Computed values

orthorhombic TiVSi₄ [F222, orthorhombic], (110)-oriented surface, film thickness 4.0 Å | AM05 | electron work function 3.73 eV
MnNiO2 [P4/mmm], (110) surface, 4.4 Å film | LDA (remark: not the ground state) | electron work function 4.36 eV
monoclinic TaSnS₂Se₂ [Pm, monoclinic], two-dimensional structure, 1L | PBE+D3(BJ) (remark: doubtful) | electron work function 5.33 eV
C54 titanium disilicide [Fddd, orthorhombic], (001)-oriented surface, film thickness 4.3 Å | GGA-PBE | electron work function 3.94 eV [measured: TiSi2 (Fddd): work function 4 eV]
orthorhombic GeSiC [Imm2, orthorhombic], (010)-oriented surface, film thickness 5.1 Å | GGA-PBEsol | electron work function 5.07 eV
PtSe₂ (platinum(IV) selenide), Sb on the Se site (SbSe) in a sheet, 7.14% Sb doping | GGA-PBEsol (remark: doubtful) | electron work function 5.50 eV
rhombohedral NiTe (nickel monotelluride) [R3̄m, rhombohedral], two-dimensional structure, 1L | r²SCAN | electron work function 4.77 eV
orthorhombic ZrNb₂ [Fmmm, orthorhombic], (010)-oriented surface, film thickness 19.7 Å | revPBE | electron work function 3.70 eV
Ti, (0001) film, about 14 Å thick | revPBE | electron work function 4.38 eV
TiTaSiGe [Cm], (010) surface, 3.6 Å film | GGA-PBE | electron work function 3.99 eV
orthorhombic ordered W₀.₂Mo₀.₈C [Amm2, orthorhombic], (010)-oriented surface, film thickness 21.7 Å | r²SCAN | electron work function 4.23 eV
NbMoSe4 [Pmma], sheet, 4 layers | r2SCAN+D3(BJ)-ATM | electron work function 5.69 eV
Zr₂InC MAX phase [P6₃/mmc, hexagonal], (101̄0)-oriented surface, film thickness 14.4 Å | r²SCAN | electron work function 3.51 eV
Sn, (100) film, about 12 Å thick, with In for the outermost Sn | GGA-PBE | electron work function 3.97 eV
SnGeSb₄Se₈, Si on the Sb site (SiSb) (site 3 of 4) in a sheet, 12.5% Si doping | LDA (remark: doubtful) | electron work function 5.22 eV
cubic ThB₆ (thorium hexaboride) [Pm3̄m, cubic], (311)-oriented surface, film thickness 6.2 Å | GGA-PBEsol | electron work function 4.37 eV [measured: ThB6 (Pm-3m): work function 2.92 eV (Richardson plot, thermionic emission)]